HSE06 on r2SCAN geometries predicts that an O atom (of a hydroxyl; neighbours In at 2.20 Å (which has 6 O), In at 2.22 Å (6 O); H at 0.974 Å; 0.97 Å from the defect) at interstitial H (charge +1; as a hydroxyl; nearest metals Ga at 2.6 Å, In at 2.7 Å, In at 2.7 Å, Zn at 3.2 Å and Ga at 3.2 Å) in amorphous 2:3:1 indium-gallium-zinc oxide (remark: such values missed their lab check; a learned potential made the glass; includes a lasting rearrangement of the glass; the sign means little, as η is near 1) has an oxygen-17 quadrupolar coupling C_Q of -5.90 MHz and an electric field gradient asymmetry parameter of 0.95. HSE06 on r2SCAN geometries gives an O atom (bonded to 1 Ga and 2 Zn; 3.13 Å from the defect) at an O vacancy holding two H (charge 0; as two H on metals; the missing O was bonded to 1 Ga and 3 Zn; nearest metals Ga at 1.7 Å, Zn at 2.2 Å, Zn at 2.4 Å, Zn at 2.5 Å and Zn at 3.3 Å) in amorphous gallium-zinc oxide (1:2 Ga:Zn) (remark: such values missed their lab check; a learned potential made the glass; includes a lasting rearrangement of the glass) an oxygen-17 quadrupolar coupling C_Q of 4.98 MHz.